According to DFT (r2SCAN), Ga substituting for Cd (site 2 of 2) in Cd2HgSe3 in R3 (1 in 8) (remark: doubtful) has a substitutional energy of 0.76 eV.